DFT results

Q: What does PBEsol on HSE06 geometries give for a carbon–magnesium defect pair (C(O)–Mg(Zr)) in monoclinic O2Zr [P2_1/c, #14] (charge 0, spin 1, on the O site with 3 Zr at a mean 2.09 Å, about C1 symmetry, nucleus: Zr with 6 O at 2.04 to 2.32 Å and 1 C at 2.52 Å, 2.52 Å from the atom with the most spin) (remark: the isotropic part lacks core polarization)?
A: The ⁹¹Zr anisotropic hyperfine coupling constant b (A∥ = a + 2b) is -5.09 MHz.